First-principles data

amorphous Ga-Zn oxide (Ga:Zn = 2:1), Ga atom (bonded to 5 O; 3.05 Å from the defect) at interstitial H (charge -1; as H on metal; nearest metals Zn at 1.6 Å, Ga at 1.9 Å, Ga at 2.9 Å, Ga at 2.9 Å and Ga at 3.0 Å); r²SCAN (remark: such values missed their lab check; a learned potential made the glass; usually not the lowest form at this charge); C_Q(⁷¹Ga): -5.3 MHz; quadrupole asymmetry parameter η: 0.44
amorphous 1:3:6 indium-gallium-zinc oxide, Ga atom (bonded to 4 O; 2.90 Å from the defect) at an O vacancy holding two H (charge +2; as one H on metal and a hydroxyl; the missing O was bonded to 1 Ga and 3 Zn; nearest metals Ga at 1.6 Å, Zn at 2.1 Å, Zn at 2.1 Å, Zn at 2.6 Å and In at 3.4 Å); LAK on r²SCAN geometries (remark: such values missed their lab check; a learned potential made the glass); C_Q(⁷¹Ga): -11.9 MHz